Fe–Sn pair (neutral atoms, isolated), different orbitals for different spins, lowest state found by scalar-relativistic r2SCAN => number of spin-up minus spin-down electrons with the atoms 0.35 Å apart 2, number of spin-up minus spin-down electrons with the atoms 0.4 Å apart 2, number of spin-up minus spin-down electrons with the atoms 0.45 Å apart 4, number of spin-up minus spin-down electrons with the atoms 0.5 Å apart 2, number of spin-up minus spin-down electrons with the atoms 0.6 Å apart 0.00, number of spin-up minus spin-down electrons with the atoms 0.7 Å apart 2
an isolated pair of neutral V and In atoms, lowest electronic state found, spin-unrestricted by scalar-relativistic r2SCAN => number of spin-up minus spin-down electrons with the atoms 0.6 Å apart 2, number of spin-up minus spin-down electrons with the atoms 0.7 Å apart 2, number of spin-up minus spin-down electrons with the atoms 0.8 Å apart 2, number of spin-up minus spin-down electrons with the atoms 0.9 Å apart 2, number of spin-up minus spin-down electrons with the atoms 1 Å apart 2, number of spin-up minus spin-down electrons with the atoms 1.1 Å apart 4
Re–Hg pair (neutral atoms, isolated), different orbitals for different spins, lowest state found by scalar-relativistic PBE0 (remark: unlike r2SCAN's) => number of spin-up minus spin-down electrons with the atoms 0.7 Å apart 1
Co–Mo pair (neutral atoms, isolated), different orbitals for different spins, lowest state found by scalar-relativistic r2SCAN => number of spin-up minus spin-down electrons with the atoms 1.2 Å apart 3, number of spin-up minus spin-down electrons with the atoms 1.3 Å apart 3, number of spin-up minus spin-down electrons with the atoms 1.4 Å apart 3, number of spin-up minus spin-down electrons with the atoms 1.5 Å apart 3, number of spin-up minus spin-down electrons with the atoms 1.6 Å apart 3, number of spin-up minus spin-down electrons with the atoms 1.8 Å apart 3
an isolated pair of neutral Rb and Bi atoms, lowest electronic state found, spin-unrestricted by scalar-relativistic r2SCAN => number of spin-up minus spin-down electrons with the atoms 2.6 Å apart 2, number of spin-up minus spin-down electrons with the atoms 2.8 Å apart 2, number of spin-up minus spin-down electrons with the atoms 3 Å apart 2
Nb–Os pair (neutral atoms, isolated), different orbitals for different spins, lowest state found by scalar-relativistic r2SCAN => number of spin-up minus spin-down electrons with the atoms 0.9 Å apart 1, number of spin-up minus spin-down electrons with the atoms 1 Å apart 1, number of spin-up minus spin-down electrons with the atoms 1.1 Å apart 1, number of spin-up minus spin-down electrons with the atoms 1.2 Å apart 1, number of spin-up minus spin-down electrons with the atoms 1.3 Å apart 1, number of spin-up minus spin-down electrons with the atoms 1.4 Å apart 1
Ar–Pd pair (neutral atoms, isolated), different orbitals for different spins, lowest state found by scalar-relativistic r2SCAN => number of spin-up minus spin-down electrons with the atoms 0.6 Å apart 0.00, number of spin-up minus spin-down electrons with the atoms 0.7 Å apart 0.00, number of spin-up minus spin-down electrons with the atoms 0.8 Å apart 0.00, number of spin-up minus spin-down electrons with the atoms 0.9 Å apart 0.00, number of spin-up minus spin-down electrons with the atoms 1 Å apart 0.00, number of spin-up minus spin-down electrons with the atoms 1.1 Å apart 0.00
Ni–Rb pair (neutral atoms, isolated), different orbitals for different spins, lowest state found by scalar-relativistic r2SCAN => number of spin-up minus spin-down electrons with the atoms 2 Å apart 1, number of spin-up minus spin-down electrons with the atoms 2.2 Å apart 1, number of spin-up minus spin-down electrons with the atoms 2.4 Å apart 1
He–Lu pair (neutral atoms, isolated), different orbitals for different spins, lowest state found by scalar-relativistic Hartree-Fock (remark: unlike r2SCAN's) => number of spin-up minus spin-down electrons with the atoms 0.1 Å apart 5, number of spin-up minus spin-down electrons with the atoms 0.125 Å apart 5, number of spin-up minus spin-down electrons with the atoms 0.15 Å apart 5, number of spin-up minus spin-down electrons with the atoms 0.5 Å apart 3
Ge–Re pair (neutral atoms, isolated), different orbitals for different spins, lowest state found by scalar-relativistic r2SCAN (remark: spin-contaminated, so the true ground state's may differ) => number of spin-up minus spin-down electrons with the atoms 2.2 Å apart 3
Ge–Tc pair (neutral atoms, isolated), different orbitals for different spins, lowest state found by scalar-relativistic r2SCAN (remark: spin-contaminated, so the true ground state's may differ) => number of spin-up minus spin-down electrons with the atoms 1.3 Å apart 1, number of spin-up minus spin-down electrons with the atoms 1.4 Å apart 1, number of spin-up minus spin-down electrons with the atoms 1.5 Å apart 1, number of spin-up minus spin-down electrons with the atoms 2 Å apart 3
Fe–Sr pair (neutral atoms, isolated), different orbitals for different spins, lowest state found by scalar-relativistic MP2 (remark: less sure, as one determinant describes the pair poorly; unlike r2SCAN's) => number of spin-up minus spin-down electrons with the atoms 0.7 Å apart 2, number of spin-up minus spin-down electrons with the atoms 1.6 Å apart 0.00, number of spin-up minus spin-down electrons with the atoms 1.8 Å apart 0.00, number of spin-up minus spin-down electrons with the atoms 2 Å apart 0.00
an isolated pair of neutral Ne and Hg atoms, lowest electronic state found, spin-unrestricted by scalar-relativistic r2SCAN => number of spin-up minus spin-down electrons with the atoms 0.25 Å apart 2, number of spin-up minus spin-down electrons with the atoms 0.3 Å apart 2, number of spin-up minus spin-down electrons with the atoms 0.35 Å apart 2, number of spin-up minus spin-down electrons with the atoms 0.4 Å apart 2, number of spin-up minus spin-down electrons with the atoms 0.45 Å apart 2, number of spin-up minus spin-down electrons with the atoms 0.5 Å apart 2
Mn–Tl pair (neutral atoms, isolated), different orbitals for different spins, lowest state found by scalar-relativistic r2SCAN (remark: spin-contaminated, so the true ground state's may differ) => number of spin-up minus spin-down electrons with the atoms 2 Å apart 4, number of spin-up minus spin-down electrons with the atoms 2.2 Å apart 4, number of spin-up minus spin-down electrons with the atoms 2.4 Å apart 4, number of spin-up minus spin-down electrons with the atoms 2.6 Å apart 4
Sc–La pair (neutral atoms, isolated), different orbitals for different spins, lowest state found by scalar-relativistic r2SCAN => number of spin-up minus spin-down electrons with the atoms 0.8 Å apart 0.00, number of spin-up minus spin-down electrons with the atoms 0.9 Å apart 0.00, number of spin-up minus spin-down electrons with the atoms 1 Å apart 2, number of spin-up minus spin-down electrons with the atoms 1.1 Å apart 2, number of spin-up minus spin-down electrons with the atoms 1.2 Å apart 4, number of spin-up minus spin-down electrons with the atoms 1.3 Å apart 4
Br–Hf pair (neutral atoms, isolated), different orbitals for different spins, lowest state found by scalar-relativistic Hartree-Fock (remark: unlike r2SCAN's) => number of spin-up minus spin-down electrons with the atoms 1.2 Å apart 5
V–La pair (neutral atoms, isolated), different orbitals for different spins, lowest state found by scalar-relativistic LDA (remark: unlike r2SCAN's) => number of spin-up minus spin-down electrons with the atoms 1.3 Å apart 2, number of spin-up minus spin-down electrons with the atoms 1.4 Å apart 2, number of spin-up minus spin-down electrons with the atoms 1.5 Å apart 2, number of spin-up minus spin-down electrons with the atoms 1.6 Å apart 2, number of spin-up minus spin-down electrons with the atoms 1.8 Å apart 2
Cr–Tl pair (neutral atoms, isolated), different orbitals for different spins, lowest state found by scalar-relativistic r2SCAN (remark: spin-contaminated, so the true ground state's may differ) => number of spin-up minus spin-down electrons with the atoms 1.4 Å apart 3, number of spin-up minus spin-down electrons with the atoms 1.5 Å apart 3, number of spin-up minus spin-down electrons with the atoms 1.6 Å apart 5, number of spin-up minus spin-down electrons with the atoms 1.8 Å apart 5, number of spin-up minus spin-down electrons with the atoms 2 Å apart 5, number of spin-up minus spin-down electrons with the atoms 2.2 Å apart 5
Se–W pair (neutral atoms, isolated), different orbitals for different spins, lowest state found by scalar-relativistic CCSD(T) (remark: less sure, as one determinant describes the pair poorly; unlike r2SCAN's) => number of spin-up minus spin-down electrons with the atoms 2 Å apart 2, number of spin-up minus spin-down electrons with the atoms 2.2 Å apart 2
Be–Sc pair (neutral atoms, isolated), different orbitals for different spins, lowest state found by scalar-relativistic LDA (remark: unlike r2SCAN's) => number of spin-up minus spin-down electrons with the atoms 0.1 Å apart 1, number of spin-up minus spin-down electrons with the atoms 1.6 Å apart 1
an isolated pair of neutral Cu and As atoms, lowest electronic state found, spin-unrestricted by scalar-relativistic r2SCAN => number of spin-up minus spin-down electrons with the atoms 0.6 Å apart 0.00, number of spin-up minus spin-down electrons with the atoms 0.7 Å apart 0.00, number of spin-up minus spin-down electrons with the atoms 0.8 Å apart 0.00, number of spin-up minus spin-down electrons with the atoms 0.9 Å apart 0.00, number of spin-up minus spin-down electrons with the atoms 1 Å apart 2, number of spin-up minus spin-down electrons with the atoms 1.1 Å apart 2
As–Ru pair (neutral atoms, isolated), different orbitals for different spins, lowest state found by scalar-relativistic r2SCAN => number of spin-up minus spin-down electrons with the atoms 0.35 Å apart 1, number of spin-up minus spin-down electrons with the atoms 0.4 Å apart 1, number of spin-up minus spin-down electrons with the atoms 0.45 Å apart 1, number of spin-up minus spin-down electrons with the atoms 0.5 Å apart 3, number of spin-up minus spin-down electrons with the atoms 0.6 Å apart 1, number of spin-up minus spin-down electrons with the atoms 0.7 Å apart 1
an isolated pair of neutral Na and S atoms, lowest electronic state found, spin-unrestricted by scalar-relativistic r2SCAN => number of spin-up minus spin-down electrons with the atoms 0.9 Å apart 1, number of spin-up minus spin-down electrons with the atoms 1 Å apart 1, number of spin-up minus spin-down electrons with the atoms 1.1 Å apart 1, number of spin-up minus spin-down electrons with the atoms 1.2 Å apart 1, number of spin-up minus spin-down electrons with the atoms 1.3 Å apart 1, number of spin-up minus spin-down electrons with the atoms 1.4 Å apart 1
Ag–Os pair (neutral atoms, isolated), different orbitals for different spins, lowest state found by scalar-relativistic Hartree-Fock (remark: unlike r2SCAN's) => number of spin-up minus spin-down electrons with the atoms 0.45 Å apart 1, number of spin-up minus spin-down electrons with the atoms 1.6 Å apart 5, number of spin-up minus spin-down electrons with the atoms 1.8 Å apart 5, number of spin-up minus spin-down electrons with the atoms 2 Å apart 5, number of spin-up minus spin-down electrons with the atoms 2.2 Å apart 5, number of spin-up minus spin-down electrons with the atoms 2.4 Å apart 5